Within PBEsol + non-self-consistent spin-orbit coupling on rescaled r²SCAN geometries, an isolated [110] nanowire with a diameter of 0.57 nm, made of cubic RuAl (space group Pm$\bar{3}$m) (8 atoms per repeat, as Al4Ru4, 300 K, current along the wire) (remark: not checked against measurements; functionals differ widely on its moments; its moments gain little, and may vanish with more k-points; very sensitive to the Fermi level; run without spin, though it may be magnetic) is found to have a ballistic conductance (Fermi level shifted by -0.2 eV) of 2.00 G₀, a ballistic conductance (Fermi level shifted by -0.1 eV) of 1.92 G₀, a ballistic conductance (Fermi level shifted by +0.1 eV) of 3.31 G₀ and a ballistic conductance (Fermi level shifted by +0.2 eV) of 3.02 G₀.

A free-standing 0.77 nm diameter [100] nanowire of NiSi (space group Pnma) (20 atoms per repeat, as Ni10Si10, 300 K, current along the wire) was studied in RPBE on rescaled r²SCAN geometries (remark: not checked against measurements; partly reconstructed from the ideal cut), where its ballistic conductance equals 2.55 G₀, its ballistic conductance per cross-sectional area equals 0.411 ×10¹⁵ S/m², its ratio to the bulk's ballistic conductance per area equals 0.645 and its ratio to the bulk's conductivity (at the same constant relaxation time) equals 0.195.